According to r²SCAN ΔSCF on r²SCAN+rVV10 geometries, a C atom (in C2H8NSi; bonded to 2 H, N and C) of the adsorbed product of the step O-SiH2(NEt2)* → O-SiH2(NHEt)* + CH2=CH2 (earlier: SiH2(NEt2)2 binds at O-H and loses NEt2 as HNEt2) on α-cristobalite SiO2(101) surface with 4.9 single silanol groups per nm² (at a coverage of 0.61/nm²) (remark: its lab check passed, but had no case like this; the product may have lower forms) has a core-level C 1s binding energy (from the vacuum level of the adsorbate-free surface, calibrated to one measured line) of 291.70 eV.